First-principles data

Task: estimate the r²SCAN result for Al9Pt2Y (space group I4_1/amd).
Answer: mean Bader basin volume (Y) 17.2 Å³, mean Bader basin volume (Pt) 34.9 Å³ and mean Bader basin volume (Al) 12.5 Å³

Task: estimate the r2SCAN+rVV10 result for AcI6InNa2 (space group R3).
Answer: mean Bader basin volume (Na) 10.2 Å³, mean Bader basin volume (In) 32.8 Å³, mean Bader basin volume (Ac) 27.6 Å³ and mean Bader basin volume (I) 56.1 Å³

Q: What does r²SCAN give for HfTiZn6 (space group P-6m2)?
A: The mean Bader basin volume (Hf) is 14.7 Å³, the mean Bader basin volume (Ti) is 11.4 Å³ and the mean Bader basin volume (Zn) is 15.8 Å³.

Q: What does r²SCAN give for AgPd8Zn2 (space group C2/m)?
A: The mean Bader basin volume (Pd) is 15.7 Å³, the mean Bader basin volume (Ag) is 15.1 Å³ and the mean Bader basin volume (Zn) is 11.0 Å³.

Q: What does r²SCAN give for Ga4NiSc (space group Cmcm)?
A: The mean Bader basin volume (Sc) is 11.8 Å³, the mean Bader basin volume (Ni) is 14.5 Å³ and the mean Bader basin volume (Ga) is 17.1 Å³.

Q: What does r2SCAN+rVV10 give for CdCN3H6Br3 (space group C2/c)?
A: The mean Bader basin volume (Cd) is 18.9 Å³, the mean Bader basin volume (C) is 4.3 Å³, the mean Bader basin volume (N) is 17.0 Å³, the mean Bader basin volume (H) is 3.4 Å³ and the mean Bader basin volume (Br) is 37.9 Å³.

Q: What does r2SCAN+rVV10 give for CsLiPaTe4 (space group P2_1/m)?
A: The mean Bader basin volume (Cs) is 38.8 Å³, the mean Bader basin volume (Li) is 3.7 Å³, the mean Bader basin volume (Pa) is 22.2 Å³ and the mean Bader basin volume (Te) is 43.1 Å³.

Q: What does r²SCAN give for FeHf10Sb5 (space group I422)?
A: The mean Bader basin volume (Hf) is 17.3 Å³, the mean Bader basin volume (Fe) is 19.0 Å³ and the mean Bader basin volume (Sb) is 28.4 Å³.

Q: What does r2SCAN+U give for CoLi2MnO8P2 (space group P2_1/m)?
A: The mean Bader basin volume (Li) is 3.1 Å³, the mean Bader basin volume (Co) is 9.8 Å³, the mean Bader basin volume (Mn) is 10.2 Å³, the mean Bader basin volume (P) is 2.8 Å³ and the mean Bader basin volume (O) is 14.3 Å³.

Task: estimate the r2SCAN+U result for Br5CuPuTl (space group C2/c).
Answer: mean Bader basin volume (Tl) 35.4 Å³, mean Bader basin volume (Cu) 16.0 Å³, mean Bader basin volume (Pu) 21.8 Å³ and mean Bader basin volume (Br) 39.7 Å³

Task: estimate the r²SCAN result for NaS2Sn (space group R-3m).
Answer: mean Bader basin volume (Na) 9.3 Å³, mean Bader basin volume (Sn) 17.9 Å³ and mean Bader basin volume (S) 30.4 Å³

Task: estimate the r²SCAN result for Ba8Zr3Sb4O24 (space group I4/mmm).
Answer: mean Bader basin volume (Ba) 22.1 Å³, mean Bader basin volume (Zr) 10.0 Å³, mean Bader basin volume (Sb) 8.9 Å³ and mean Bader basin volume (O) 13.7 Å³